Calculated properties

trigonal RhSBr in P3m1 by r²SCAN+rVV10 → incompressibility 41 GPa
rhombohedral Sc2InGa2N5 in R3m, 3 GPa by LDA → theoretical band gap 0.67 eV
trigonal Ca2Al2Te5 in P-3m1 by PBEsol+D3(BJ) → mean atomic volume 30.6 Å³ per atom
CO2 in Pnma, at 2 GPa by DD-RSH-CAM → theoretical direct gap Eg,dir 12.19 eV
monoclinic LaSc6InN8 in C2/m by PET-OMat-S+D3(BJ) (machine-learned potential) → mean atomic volume 12.4 Å³ per atom
tetragonal Sr4Sb2Se in I4/mmm by PBEsol (remark: without LO-TO splitting) → highest phonon wavenumber at q = 0 (without LO–TO splitting) 271 cm^-1
trigonal ordered GeS0.8Se1.2 in P3m1 by r²SCAN+D3(BJ) → mean atomic volume 21.5 Å³ per atom
tetragonal BiFeO3, +2.4% strain along the [110] axis, no transverse cell relaxation by r²SCAN+rVV10 → largest atomic spin magnetic moment 3.946 Bohr magnetons, strain energy Es 5.215 meV atom⁻¹, tension-positive uniaxial stress 5.673 GPa; vs lab value: unstrained BiFeO3 (R3c): ordered moment = 3.8 μB (for Fe, approximate)